{"compound": "S4Y2Zn", "space_group": "Pnma", "system": "300 K", "method": "r2SCAN meta-GGA", "cubic forces at classical thermal displacements percent of harmonic": 20, "four phonon percent of heat carrying phonons scattering": 7, "tunnelling percent of conductivity": 6}
{"compound": "Te4Zr5", "space_group": "I4/m", "system": "600 K", "method": "r2SCAN meta-GGA", "cubic forces at classical thermal displacements percent of harmonic": 23, "four phonon percent of heat carrying phonons scattering": 6, "tunnelling percent of conductivity": 5}
{"compound": "zinc selenide", "space_group": "R3m", "system": "300 K", "method": "r2SCAN meta-GGA", "cubic forces at classical thermal displacements percent of harmonic": 22, "four phonon percent of heat carrying phonons scattering": 16, "tunnelling percent of conductivity": 2}
{"compound": "GaHf2Pd2Sb", "space_group": "I-42d", "system": "300 K", "method": "r2SCAN meta-GGA", "cubic forces at classical thermal displacements percent of harmonic": 14, "four phonon percent of heat carrying phonons scattering": 3, "tunnelling percent of conductivity": 2}
{"compound": "Cu2MgO3", "space_group": "Pmmn", "system": "300 K", "method": "r2SCAN meta-GGA", "cubic forces at classical thermal displacements percent of harmonic": 19, "four phonon percent of heat carrying phonons scattering": 6, "tunnelling percent of conductivity": 2}
{"compound": "HP-potassium triborate", "space_group": "C2/c", "system": "600 K", "method": "r2SCAN meta-GGA", "cubic forces at classical thermal displacements percent of harmonic": 16, "four phonon percent of heat carrying phonons scattering": 18, "tunnelling percent of conductivity": 45}
{"compound": "CuScS2", "space_group": "Pnma", "system": "at 300 K", "method": "r2SCAN meta-GGA", "cubic forces at classical thermal displacements percent of harmonic": 23, "four phonon percent of heat carrying phonons scattering": 15, "tunnelling percent of conductivity": 12}
{"compound": "monoclinic ferric arsenate", "system": "300 K", "method": "r²SCAN+U", "cubic forces at classical thermal displacements percent of harmonic": 15, "four phonon percent of heat carrying phonons scattering": 16, "tunnelling percent of conductivity": 11}
{"compound": "Ga2VO4", "space_group": "Imma", "system": "at 600 K", "method": "r²SCAN+U", "cubic forces at classical thermal displacements percent of harmonic": 23, "four phonon percent of heat carrying phonons scattering": 7, "tunnelling percent of conductivity": 5}
{"compound": "A-type europia", "space_group": "P-3m1", "system": "300 K", "method": "r2SCAN meta-GGA", "cubic forces at classical thermal displacements percent of harmonic": 15, "four phonon percent of heat carrying phonons scattering": 8, "tunnelling percent of conductivity": 3}
{"compound": "O6RuSr2Tb", "space_group": "P2_1/c", "system": "300 K", "method": "r2SCAN meta-GGA", "cubic forces at classical thermal displacements percent of harmonic": 15, "four phonon percent of heat carrying phonons scattering": 10, "tunnelling percent of conductivity": 13}
{"compound": "Ge4Y5", "space_group": "Cmce", "system": "600 K", "method": "r2SCAN meta-GGA", "cubic forces at classical thermal displacements percent of harmonic": 23, "four phonon percent of heat carrying phonons scattering": 15, "tunnelling percent of conductivity": 25}